1. bixbyite In2O3 (space group Ia-3), Rh on In's site, charge +1, spin 1/2, on the In site with 6 O at a mean 2.18 Å, about Ci symmetry, nucleus: In with 6 O at 2.13 to 2.27 Å, 3.34 Å from the atom with the most spin, mean of 2 alike: HSE06 (remark: the isotropic part lacks core polarization) principal ¹¹⁵In hyperfine value (smallest in size) -13.0 MHz, principal ¹¹⁵In hyperfine value (middle in size) -14.1 MHz, principal ¹¹⁵In hyperfine value (largest in size) -14.5 MHz
2. InGaZnO4 (space group P2/m), Hf on In's site next to Li on Zn's site, Ga and Zn ordered in rows, charge +1, spin 1/2, on the In site with 6 O at a mean 2.19 Å, about C1 symmetry, nucleus: In with 6 O at 2.16 to 2.23 Å, 4.63 Å from the atom with the most spin: HSE06 (remark: the isotropic part lacks core polarization) principal ¹¹⁵In hyperfine value (smallest in size) -11.8 MHz, principal ¹¹⁵In hyperfine value (middle in size) -13.1 MHz, principal ¹¹⁵In hyperfine value (largest in size) -13.2 MHz
3. hexagonal gallium mononitride, defect pair of a Ga vacancy defect and In substituting for Ga (Vac(Ga)–In(Ga)), charge -1, spin 1, about Cs symmetry, nucleus: In with 4 N at 2.04 to 2.19 Å, part of the defect, 4.57 Å from the atom with the most spin: HSE06 (remark: the isotropic part lacks core polarization) principal ¹¹⁵In hyperfine value (smallest in size) -15.9 MHz, principal ¹¹⁵In hyperfine value (middle in size) -18.7 MHz, principal ¹¹⁵In hyperfine value (largest in size) -18.9 MHz
4. zinc-blende InP (space group F-43m), C on P's site next to C on P's site, charge +1, spin 1/2, about Cs symmetry, nucleus: In with 1 C at 2.35 Å, 2 P at 2.61 Å and 1 In at 3.08 Å, 3.75 Å from the atom with the most spin: HSE06 (remark: this charge is never the stable one; the isotropic part lacks core polarization) principal ¹¹⁵In hyperfine value (smallest in size) 833 MHz, principal ¹¹⁵In hyperfine value (middle in size) 839 MHz, principal ¹¹⁵In hyperfine value (largest in size) 925 MHz